- KICl2 (C2/c), (001) surface, 13.0 Å film: HSE06 ionisation energy 7.0 eV
- RbCaCl3 (P4/mbm), (101) surface, 8.7 Å film: mTASK ionisation energy 7.6 eV
- (100)-oriented HgNaPS4 surface (I-4), slab thickness = 6.3 Å: HSE06 ionisation energy 6.4 eV
- Cs-Sr-Bi compound CsSrBi (P4/nmm), (100)-oriented surface, slab thickness = 11.4 Å: SCAN+rVV10 ionisation energy 3.0 eV
- SrPtO3 (R-3), (10-11) surface, 9.2 Å film: r2SCAN ionisation energy 5.1 eV
- Ga4In2Te5Se (Cm), nanosheet, 1 ML: HISS (remark: doubtful) ionisation energy 5.7 eV
- InMnI3 (C2/m), (001) surface, 10.6 Å film: HSE06 (remark: not the ground state) ionisation energy 6.3 eV
- CsGaBiH (cesium gallium bismuth hydride) (P3m1), (11-20)-oriented surface, slab thickness = 11.3 Å: HSE06 ionisation energy 3.9 eV
- Bi5SbSe3Te6 (Cm), nanosheet, 2 monolayers: r²SCAN+D4 (remark: doubtful) ionisation energy 5.5 eV
- (100)-oriented AlB2P2As surface (C2), slab thickness = 10.3 Å: r2SCAN ionisation energy 5.0 eV
- (100)-oriented ordered CdSe0.6Te0.4 surface (I-4m2), slab thickness = 6.6 Å: PBEsol ionisation energy 5.3 eV
- Pt3VS2Se6, Rh(Pt) defect (site 3 of 3) in a sheet, 16.7% Rh-doped: WC ionisation energy 5.2 eV